At the rev-vdW-DF2 level, SiH3N(CH3)2 adsorbed on the Si-terminated Mo3Si(110) surface pre-covered by 17.7 Mo nm⁻² (A = 1.35 nm²) (remark: it may split as it lands) shows a shortest bond from adsorbate N to surface Mo of 2.16 Å, a shortest bond from adsorbate Si to surface Mo of 2.75 Å, a shortest bond from adsorbate H to surface Mo of 1.79 Å, a C-N bond length within the adsorbate of 1.48 Å, a N-Si bond length within the adsorbate of 1.94 Å and a longest Si-H bond length within the adsorbate of 1.81 Å.